First-principles data

DFT (r2SCAN) gives SrMg₂Ga₂N₄ in Cm a mean Bader basin volume (Sr) of 16.6 Å³, a mean Bader basin volume (Mg) of 5.2 Å³, a mean Bader basin volume (Ga) of 10.0 Å³ and a mean Bader basin volume (N) of 17.1 Å³.

DFT (r2SCAN) predicts that BaAgScF6 in P-31c has a mean Bader basin volume (Ag) of 20.9 Å³, a mean Bader basin volume (Ba) of 26.9 Å³, a mean Bader basin volume (Sc) of 8.1 Å³ and a mean Bader basin volume (F) of 17.2 Å³.

DFT (r2SCAN) predicts that Ba3Cu2Zn in P4/mmm has a mean Bader basin volume (Ba) of 29.9 Å³, a mean Bader basin volume (Cu) of 32.0 Å³ and a mean Bader basin volume (Zn) of 34.9 Å³.

r²SCAN+rVV10 gives ScIBr₃ in P1̄ a mean Bader basin volume (Sc) of 10.2 Å³, a mean Bader basin volume (I) of 50.5 Å³ and a mean Bader basin volume (Br) of 37.0 Å³.

r²SCAN+rVV10 predicts that C₁₃H₈CuN₄O₆ in P1̄ has a mean Bader basin volume (Cu) of 10.2 Å³, a mean Bader basin volume (C) of 8.1 Å³, a mean Bader basin volume (O) of 16.7 Å³, a mean Bader basin volume (N) of 13.6 Å³ and a mean Bader basin volume (H) of 4.4 Å³.

r²SCAN+rVV10 predicts that C₉H₁₄O₄S in P1̄ has a mean Bader basin volume (C) of 8.8 Å³, a mean Bader basin volume (H) of 6.2 Å³, a mean Bader basin volume (O) of 16.5 Å³ and a mean Bader basin volume (S) of 5.3 Å³.

r²SCAN+rVV10 predicts that Ba₆Bi₂NS in Fm3̄m has a mean Bader basin volume (Ba) of 31.1 Å³, a mean Bader basin volume (Bi) of 68.0 Å³, a mean Bader basin volume (N) of 18.7 Å³ and a mean Bader basin volume (S) of 31.1 Å³.

r²SCAN+rVV10 gives NaIrH₂Cl₈ in C2/m a mean Bader basin volume (Na) of 9.3 Å³, a mean Bader basin volume (Ir) of 13.4 Å³, a mean Bader basin volume (H) of 3.8 Å³ and a mean Bader basin volume (Cl) of 29.3 Å³.

r²SCAN+rVV10 gives β-C₂H₂CaO₄ a mean Bader basin volume (Ca) of 11.9 Å³, a mean Bader basin volume (H) of 5.7 Å³, a mean Bader basin volume (C) of 6.1 Å³ and a mean Bader basin volume (O) of 16.9 Å³.

r²SCAN+rVV10 predicts that C₁₆H₆Cl₁₄Si₂ in P1̄ has a mean Bader basin volume (Si) of 4.5 Å³, a mean Bader basin volume (C) of 9.3 Å³, a mean Bader basin volume (H) of 6.2 Å³ and a mean Bader basin volume (Cl) of 30.9 Å³.

r²SCAN+rVV10 predicts that C20H23N3O7 in P1 has a mean Bader basin volume (C) of 8.8 Å³, a mean Bader basin volume (H) of 5.2 Å³, a mean Bader basin volume (O) of 17.2 Å³ and a mean Bader basin volume (N) of 13.7 Å³.

DFT (r2SCAN) predicts that Sr₂YNbO₆ in C2/m has a mean Bader basin volume (Sr) of 16.8 Å³, a mean Bader basin volume (Y) of 12.0 Å³, a mean Bader basin volume (Nb) of 8.8 Å³ and a mean Bader basin volume (O) of 14.5 Å³.